DFT results

## SSeSn (P63mc)
rev-vdW-DF2 results
lowest q = 0 optical phonon frequency ν_opt (minus sign if imaginary): 23.27 cm^-1

## C4Ge4La (P-6m2)
PET-OMAD-S (machine-learned potential) results
lowest q = 0 optical phonon frequency ν_opt (minus sign if imaginary): -240.0 cm^-1

## AlB3P4 (Amm2)
DFT (r2SCAN) results
lowest q = 0 optical phonon frequency ν_opt (minus sign if imaginary): 128.6 cm^-1

## AgMnTe4Ti (Imma)
MACE-MPA-0 (machine-learned potential) results
lowest q = 0 optical phonon frequency ν_opt (minus sign if imaginary): 20.34 cm^-1

## Ba4SrMgN2Bi2 (Cmmm)
SevenNet-0 (machine-learned potential) results
lowest q = 0 optical phonon frequency ν_opt (minus sign if imaginary): 27.96 cm^-1

## C23H11F5O2S2 (P-1), pressurized to 1 GPa
rVV10 results
lowest q = 0 optical phonon frequency ν_opt (minus sign if imaginary): 40.28 cm^-1

## ordered Sc0.5In2.5BN4 (P3m1)
PET-OMat-S (machine-learned potential) results
lowest q = 0 optical phonon frequency ν_opt (minus sign if imaginary): -351.8 cm^-1

## BiInS3 (Cmc21)
PET-OMAD-S+D3(BJ) (machine-learned potential) results
lowest q = 0 optical phonon frequency ν_opt (minus sign if imaginary): 29.44 cm^-1

## In2Rh (Fm-3m)
DFT (PBEsol) results
lowest q = 0 optical phonon frequency ν_opt (minus sign if imaginary): 144.6 cm^-1

## Sc3As2Se (P63/mmc)
PET-OMat-S (machine-learned potential) results
lowest q = 0 optical phonon frequency ν_opt (minus sign if imaginary): 56.96 cm^-1

## CHf4N (I-4m2)
MACE-MPA-0 (machine-learned potential) results
lowest q = 0 optical phonon frequency ν_opt (minus sign if imaginary): 95.79 cm^-1

## Co2GeMg (P4/mmm)
MACE-MPA-0 (machine-learned potential) results
lowest q = 0 optical phonon frequency ν_opt (minus sign if imaginary): 118.1 cm^-1

## As3B4InP2 (Imm2)
PET-MAD-S 1.6 (machine-learned potential) results
lowest q = 0 optical phonon frequency ν_opt (minus sign if imaginary): 78.30 cm^-1

## CuMo5 (C2/m)
MACE-MPA-0 (machine-learned potential) results
lowest q = 0 optical phonon frequency ν_opt (minus sign if imaginary): -78.47 cm^-1

## ordered Sr2Ag3Al0.5Ga0.5 (Fmm2)
PET-OMAD-S (machine-learned potential) results
lowest q = 0 optical phonon frequency ν_opt (minus sign if imaginary): -62.14 cm^-1

## Ni6Pd2Pt (C2/m)
PET-OMat-S (machine-learned potential) results
lowest q = 0 optical phonon frequency ν_opt (minus sign if imaginary): 110.0 cm^-1

## La6O6SeS2 (P-31m)
MACE-MPA-0 (machine-learned potential) results
lowest q = 0 optical phonon frequency ν_opt (minus sign if imaginary): 86.52 cm^-1

## Au2CuSn (R3m)
SevenNet-0 (machine-learned potential) results
lowest q = 0 optical phonon frequency ν_opt (minus sign if imaginary): 59.32 cm^-1

## Cd2MgSSe2 (Cm)
DFT (PBEsol) results
lowest q = 0 optical phonon frequency ν_opt (minus sign if imaginary): 46.61 cm^-1

## PdNi7 (P-6m2)
MACE-MPA-0 (machine-learned potential) results
lowest q = 0 optical phonon frequency ν_opt (minus sign if imaginary): 107.3 cm^-1

## BaF6Pb (R-3)
DFT (PBEsol) results
lowest q = 0 optical phonon frequency ν_opt (minus sign if imaginary): 85.25 cm^-1

## AgAu2Sb (P4/mmm)
PET-MAD-S 1.6 (machine-learned potential) results
lowest q = 0 optical phonon frequency ν_opt (minus sign if imaginary): 42.82 cm^-1

## HgMoO4 (P2/c)
PET-OMat-S (machine-learned potential) results
lowest q = 0 optical phonon frequency ν_opt (minus sign if imaginary): 55.48 cm^-1

## Ca3CdNb2O9 (P-3m1)
CHGNet 0.3.0 (machine-learned potential) results
lowest q = 0 optical phonon frequency ν_opt (minus sign if imaginary): -209.4 cm^-1

## Pu2O2S (P-3m1)
MACE-MPA-0 (machine-learned potential) results
lowest q = 0 optical phonon frequency ν_opt (minus sign if imaginary): 71.98 cm^-1

## Co3Sc2Sn2 (R3m)
PET-OMat-S (machine-learned potential) results
lowest q = 0 optical phonon frequency ν_opt (minus sign if imaginary): 106.0 cm^-1

## Au2In2Sn (P3m1)
PET-MAD-S 1.6 (machine-learned potential) results
lowest q = 0 optical phonon frequency ν_opt (minus sign if imaginary): 58.22 cm^-1

## Ge2HfO8Sn (C2/m)
DFT (PBEsol) results
lowest q = 0 optical phonon frequency ν_opt (minus sign if imaginary): 90.12 cm^-1
relative permittivity ε_r (electronic contribution, averaged over directions): 4.607
static refractive index n(0) averaged over directions: 2.147

## Pt6SnTa (P4/mmm)
MACE-MPA-0 (machine-learned potential) results
lowest q = 0 optical phonon frequency ν_opt (minus sign if imaginary): 56.94 cm^-1

## Nb3Cr (P4/mmm)
DFT (PBEsol) results
lowest q = 0 optical phonon frequency ν_opt (minus sign if imaginary): 115.5 cm^-1

## Co5Cr2W (Cmmm)
SevenNet-0 (machine-learned potential) results
lowest q = 0 optical phonon frequency ν_opt (minus sign if imaginary): 38.01 cm^-1

## AgMnTe2 (R3m)
SevenNet-l3i5 (machine-learned potential) results
remark: not the ground state
lowest q = 0 optical phonon frequency ν_opt (minus sign if imaginary): 51.55 cm^-1